Computed values

| formula | space group | system | method | remark | surface energy relative to the bulk and H2 molecules [J/m²] |
|---|---|---|---|---|---|
| SnSiGe2 | P3m1, trigonal | (11-20) surface, 6.2 Å film with H-terminated surfaces | MACE-MPA-0 (machine-learned potential) | - | 0.264 |
| 4H-germanium | P6_3/mmc, hexagonal | (0001) surface, 13.4 Å film with H-terminated surfaces | revPBE | doubtful: it includes the strain energy of another functional's geometry | 0.259 |
| SnSi3 | Pmn21 | (100) surface, 4.0 Å film, hydrogen-capped | rVV10 | doubtful: it includes the strain energy of another functional's geometry | 0.291 |
| 4H-SiC | P63mc | (10-10) surface, 10.7 Å film, hydrogen-capped | BLYP | doubtful: it includes the strain energy of another functional's geometry | -0.221 |
| Sn2GeSi | P3m1 | (11-20) surface, 4.3 Å film, hydrogen-capped | PBEsol | doubtful: it includes the strain energy of another functional's geometry | 0.216 |
| diamond cubic elemental silicon | Fd-3m, cubic | (110) surface, 15.5 Å film with H-terminated surfaces | PBEsol | doubtful: it includes the strain energy of another functional's geometry | 0.186 |
| SnSi5 | Imm2, orthorhombic | (010) surface, 11.9 Å film with H-terminated surfaces | LAK | doubtful: it includes the strain energy of another functional's geometry | 0.051 |
| alpha-elemental tin | Fd-3m, cubic | (110) surface, 4.7 Å film with H-terminated surfaces | LDA | - | 0.430 |
| zinc-blende SiGe | F-43m | (110) surface, 3.9 Å film, hydrogen-capped | vdW-DF-cx | - | 0.280 |
| Ge2Si3 | C2/m, monoclinic | (001) surface, 10.6 Å film with H-terminated surfaces | LDA | doubtful: it includes the strain energy of another functional's geometry | 0.252 |
| SnGe | P-6m2, hexagonal | (0001) surface, 7.2 Å film with H-terminated surfaces | PET-OMAD-S (machine-learned potential) | - | 0.430 |
| GeSi2 | P3m1, trigonal | (11-20) surface, 3.9 Å film with H-terminated surfaces | SevenNet-l3i5 (machine-learned potential) | - | 0.183 |
| Si3Ge2Sn | P3m1, trigonal | (11-20) surface, 4.1 Å film with H-terminated surfaces | PBE | - | 0.173 |
| diamond (carbon) | - | (110) surface, 7.5 Å film with H-terminated surfaces | PBE+D3(BJ) | doubtful: it includes the strain energy of another functional's geometry | -0.599 |
| Si3GeSn2 | Cm, monoclinic | (010) surface, 8.2 Å film with H-terminated surfaces | PBE | - | 0.162 |
| GeSi3 | Imm2 | (010) surface, 6.4 Å film, hydrogen-capped | r2SCAN | doubtful: it includes the strain energy of another functional's geometry | 0.215 |